Formula & System & Method & Ionization energy [eV] \\
\hline
In3TeSeS & free-standing 2D crystal & rSCAN & 6.09 \\
MoTe2 (molybdenum ditelluride) & free-standing 2D crystal & DFT (r2SCAN) & 5.06 \\